Calculated properties

1. gas-phase dissociative ionization e⁻ + SiCl3(NEt2) → SiCl3 + NEt2⁺ (rearranged) + 2 e⁻: B2GP-PLYP-D3(BJ)//ωB97X-D3(BJ) (remark: not checked against measurements) thermochemical threshold at 0 K 9.24 eV
2. gas-phase dissociative ionization e⁻ + InH2(OMe) → InH2⁺ + OCH3 + 2 e⁻: r2SCAN-D4//ωB97X-D3(BJ) (remark: not checked against measurements) thermochemical threshold at 0 K 9.91 eV